DFT results

crystal & symmetry & functional & result \\
\hline
rhombohedral NpCsI$_{6}$ & R-3m & r2SCAN+U & magnetic moment 0.0 μB/atom \\
monoclinic RuSr$_{2}$TlO$_{6}$ & C2/m & DFT-r2SCAN & valence-band separation E$_{v1}$ − E$_{v2}$ within the VBM spin channel 0.16 eV \\